At the r2SCAN level, an O atom (bonded to 1 Ga and 2 Zn; 3.67 Å from the defect) at interstitial H (charge -1; as H on metal; nearest metals In at 1.7 Å, Ga at 2.7 Å, Zn at 3.0 Å, Zn at 3.3 Å and Ga at 3.5 Å) in low-density amorphous InGaZnO4 (5.24 g/cm³) (remark: not checked against measurements; a learned potential made the glass; usually not the lowest form at this charge; without the cell's charged background, about 0.2 eV higher per unit of positive charge; with the core hole its sign may differ) shows an initial-state O 1s binding-energy shift (relative to its element's mean in the defect-free film) of -0.78 eV and an initial-state O 1s binding-energy shift (relative to the same atom without the defect) of 0.16 eV.